* m-Hf0.5Zr0.5O2 (-101) slab in vacuum (P21/c, 8 cation layers), Hf and Zr in alternate planes, at +1.5% biaxial strain, bare: r²SCAN+rVV10 (remark: not checked against measurements) average bond length in cation layer 1 from the surface (averaged over both surfaces) 2.042 Å, average bond length in cation layer 2 from the surface (averaged over both surfaces) 2.141 Å, average bond length in cation layer 3 from the surface (averaged over both surfaces) 2.170 Å, average bond length in cation layer 4 from the surface (averaged over both surfaces) 2.141 Å
* isolated neutral N–Bi diatomic system, lowest electronic state found: scalar-relativistic r²SCAN energy of the highest occupied orbital at an internuclear distance of 0.2 Å -2.72 eV, energy of the highest occupied orbital at an internuclear distance of 0.25 Å -2.00 eV, energy of the highest occupied orbital at an internuclear distance of 0.3 Å -2.64 eV, energy of the highest occupied orbital at an internuclear distance of 0.35 Å -2.77 eV, energy of the highest occupied orbital at an internuclear distance of 0.4 Å -2.48 eV, energy of the highest occupied orbital at an internuclear distance of 0.45 Å -2.31 eV
* α-quartz SiO2 (P3221, #154), Cd_Si center, with the pure elements as reservoirs: r²SCAN with HSE06 band edges + a polaron self-interaction correction (remark: not converged with the cell's size; not checked against measurements) defect formation energy with E_F halfway between the VBM and CBM 8.79 eV, most stable charge state with the Fermi level at midgap -1 e
* a-In–Ga–Zn–O with cation ratio In:Ga:Zn = 2:1:1, O atom (neighbours Ga at 1.82 Å (which has 4 O), Zn at 1.88 Å (4 O), Zn at 2.01 Å (4 O), Ga at 2.22 Å (5 O); 3.53 Å from the defect) at an O vacancy (charge +2; the missing O was bonded to 2 In and 2 Zn; nearest metals Zn at 1.8 Å, Zn at 2.1 Å, In at 2.3 Å, In at 2.7 Å and Ga at 3.3 Å), 1 eV broadening, energy scale calibrated to ZnO's measured peak: r²SCAN with a full core hole (remark: not checked against measurements; a learned potential made the glass; includes a lasting rearrangement of the glass) O K-edge XAS peak cross-section (1st of 3 peaks) 1.03 Mb, O K-edge XAS peak cross-section (peak 2 of 3) 0.98 Mb, O K-edge NEXAFS cross section at the 3rd of 3 maxima 0.40 Mb
* a-HfO2 (6.7 OH/nm²), reaction O-H* + Hf(MeCp)2Me(OMe) → O-Hf(MeCp)2(OMe)* + CH4 (Hf(MeCp)2Me(OMe) = methoxo(methyl)bis(methylcyclopentadienyl)hafnium) at a full inhibitor layer of aniline (bound by aniline + OH* → C6H6N* + H2O; 4.2 per nm²), 1.19 nm² cell: ωB97M-V//r²SCAN+rVV10 (remark: not checked against measurements; a surface atom is drawn up, over an unknown barrier; from a constrained structure, not a true saddle; one patch of a glass that a learned potential made) transition-state level, with the zero of energy at the separated reactants 3.07 eV, E_a from the adsorbed state 4.01 eV, increase in TS energy caused by the inhibitor, relative to the uninhibited surface, each at its best site 3.56 eV
* amorphous indium gallium oxide with an atomic In:Ga ratio of 3:1, Ga atom (with a share of the trapped electrons; neighbours O at 1.91, 1.94 and 2.02 Å; nearest metal In at 2.91 Å; 1.58 Å from the defect) at an O vacancy (charge 0; the missing O was bonded to 2 In and 1 Ga; nearest metals Ga at 1.6 Å, In at 2.2 Å, In at 2.6 Å, Ga at 3.0 Å and In at 3.6 Å): LAK ΔSCF on r²SCAN geometries (remark: not checked against measurements; a learned potential made the glass) Ga 2p core-level shift (CLS) from the mean Ga binding energy in the pristine film -0.36 eV
* Cu (Fm-3m, #225), F_i center, most stable site, F next to 6 Cu: r2SCAN (remark: rough, from a coarse k-mesh) defect relaxation volume 15.6 Å³
* a-In–Ga–Zn–O with cation ratio In:Ga:Zn = 3:1:2, In atom (bonded to 6 O; 2.77 Å from the defect) at interstitial H (charge -1; as a hydroxyl; nearest metals In at 2.3 Å, In at 2.4 Å, In at 2.4 Å, In at 2.8 Å and In at 2.9 Å): LAK on r²SCAN geometries (remark: such values missed their lab check, which had only other elements; a learned potential made the glass; it may ionize in a larger cell; metals trap two of the electrons, and in HSE06 such forms are almost never as stable as charge +1) ¹¹⁵In quadrupolar coupling constant C_Q -166 MHz
* InGaZnO4 (P2/m, #10), (Al_Zn–O_i) defect complex, Ga and Zn ordered in rows, charge +1, C1 symmetry, local vibrational mode: the 3rd highest of 4: PBEsol at r²SCAN's lattice (remark: its lab check passed, but had no case like this; may lie within the host's longitudinal optical band) harmonic vibrational frequency 694 cm-1
* gaseous Hdmap, Hdmap: 1-dimethylamino-2-propanol: PBE0-D3(BJ) μ 2.49 D, E_HOMO -6.66 eV, calculated HOMO-LUMO gap 6.43 eV, zero-point vibrational energy (ZPVE) 479.6 kJ/mol, standard entropy S° at 298 K 378 J/(mol K)
* β-Si3N4(0001) carrying OH at 6.0 per nm² and NH at 6.0 per nm², with 4.0 OH per nm² converted to F, 1.50 nm² cell: rev-vdW-DF2//r²SCAN+rVV10 (remark: the starting surface has a lower form) vacuum level shift relative to the unmodified surface, referenced to the electrostatic potential deep in the slab -0.26 eV
* gas-phase dissociative electron attachment e⁻ + InH2(NMe2) → InH(NMe2) + H⁻: ωB97M-V//ωB97X-D3(BJ) (remark: not checked against measurements) thermochemical threshold at 0 K 2.34 eV